Calculated properties

Task: estimate the PBEsol result for B2 RuNb (Pm-3m).
Answer: mass density 10.44 g/cm³, mean nearest-neighbor separation 2.716 Å, a-axis length 3.136 Å and average Nb-site bond length (8 nearest neighbors) 2.716 Å
In the lab, it shows a = 3.176 Å (β austenite, B2, high-temperature phase).